Computed values

1. TaNi2Al (Fm-3m): optB88-vdW density of states within about 0.2 eV of the Fermi energy 0.585 states/eV per atom, Fermi velocity averaged over the Fermi surface 3.530 10⁵ m/s
2. HfTe2 (hafnium ditelluride) (P63mc), 6 GPa: N12 density of states within about 0.2 eV of the Fermi energy 0.337 states/eV per atom
3. B19 TiPd (Pmma), +1.2% biaxial strain in the (100) plane: r²SCAN density of states within about 0.2 eV of the Fermi energy 1.042 states/eV per atom, Fermi velocity averaged over the Fermi surface 3.139 10⁵ m/s, total energy per atom referenced to zero strain 2.678 meV atom⁻¹, mean in-plane stress σ∥ (positive = tensile) 2.602 GPa
4. TiAuZn2 (F-43m): DFT-LDA density of states within about 0.2 eV of the Fermi energy 0.486 states/eV per atom, Fermi velocity averaged over the Fermi surface 4.087 10⁵ m/s
5. B2 rhodium aluminide (Pm-3m): r²SCAN density of states within about 0.2 eV of the Fermi energy 0.261 states/eV per atom, Fermi velocity averaged over the Fermi surface 5.894 10⁵ m/s, directionally averaged bare plasma frequency 4.988 eV, product of resistivity and electron mean free path, averaged over directions 17.33 10⁻¹⁶ Ω m²
6. Bi2Te5 (C2/m): HSE06+D3(BJ) density of states within about 0.2 eV of the Fermi energy 0.060 states/eV per atom
7. Mg4PtZnGe2 (P-6m2): BEEF-vdW density of states within about 0.2 eV of the Fermi energy 0.390 states/eV per atom
8. BaAgZnAs2 (I-4m2): MS-B86bl density of states within about 0.2 eV of the Fermi energy 0.373 states/eV per atom
9. SrIrRhSe6 (P312): DFT-LDA density of states within about 0.2 eV of the Fermi energy 0.394 states/eV per atom
10. SrNi2Si2 (I4/mmm), -2.4% biaxial strain in the (001) plane: HSE density of states within about 0.2 eV of the Fermi energy 0.430 states/eV per atom, total energy per atom referenced to zero strain 11.36 meV atom⁻¹, mean in-plane stress σ∥ (positive = tensile) -3.552 GPa
11. Nb3Pd2 (I4/mmm): DFT-LDA density of states within about 0.2 eV of the Fermi energy 0.763 states/eV per atom
12. ZrTiV2N4 (Pmmm): MVS density of states within about 0.2 eV of the Fermi energy 0.620 states/eV per atom
13. BaLaZn2Si2 (P-3m1), (0001) in-plane biaxial strain of -2%: r²SCAN+D3(BJ)-ATM+SOC density of states within about 0.2 eV of the Fermi energy 0.534 states/eV per atom, total energy per atom referenced to zero strain 9.864 meV atom⁻¹, mean in-plane stress σ∥ (positive = tensile) -3.391 GPa
14. TiAl3-type Pd3In (I4/mmm), +2% biaxial strain in the (110) plane: GGA-PBEsol density of states within about 0.2 eV of the Fermi energy 0.485 states/eV per atom, Fermi velocity averaged over the Fermi surface 5.572 10⁵ m/s, total energy per atom referenced to zero strain 8.564 meV atom⁻¹, mean in-plane stress σ∥ (positive = tensile) 4.343 GPa
15. Ti2PdIn (P4/mmm): MS-PBEl density of states within about 0.2 eV of the Fermi energy 1.035 states/eV per atom, Fermi velocity averaged over the Fermi surface 3.580 10⁵ m/s
16. CdBi3N (Pm-3m): HSE density of states within about 0.2 eV of the Fermi energy 0.538 states/eV per atom
17. Mo2SnN (P63/mmc): HSE12s density of states within about 0.2 eV of the Fermi energy 0.565 states/eV per atom
18. AlYSn2 (I4/mmm), constrained to the MgYSn2 lattice: optB88-vdW density of states within about 0.2 eV of the Fermi energy 0.441 states/eV per atom, Fermi velocity averaged over the Fermi surface 7.568 10⁵ m/s
19. ScZr3 (P4/mmm): r²SCAN density of states within about 0.2 eV of the Fermi energy 1.440 states/eV per atom, Fermi velocity averaged over the Fermi surface 2.528 10⁵ m/s, directionally averaged bare plasma frequency 3.846 eV, free-carrier plasma energy in the ab plane 4.015 eV, c-axis Drude plasma frequency 3.485 eV, product of resistivity and electron mean free path, averaged over directions 10.74 10⁻¹⁶ Ω m²
20. ZrTa3Ge2 (Fmm2): HISS density of states within about 0.2 eV of the Fermi energy 0.425 states/eV per atom
21. TiZrSn2As2 (P4mm): HSE density of states within about 0.2 eV of the Fermi energy 0.420 states/eV per atom
22. TaNiGa (P-62m): r²SCAN density of states within about 0.2 eV of the Fermi energy 0.413 states/eV per atom
23. Ba (Im-3m), +1.5% biaxial strain in the (001) plane: GGA-PBEsol density of states within about 0.2 eV of the Fermi energy 1.293 states/eV per atom, Fermi velocity averaged over the Fermi surface 3.724 10⁵ m/s, directionally averaged bare plasma frequency 2.981 eV, free-carrier plasma energy in the ab plane 2.996 eV, c-axis Drude plasma frequency 2.950 eV, product of resistivity and electron mean free path, averaged over directions 23.25 10⁻¹⁶ Ω m²
24. InGa3PBi3 (Amm2): DFT-LDA density of states within about 0.2 eV of the Fermi energy 0.220 states/eV per atom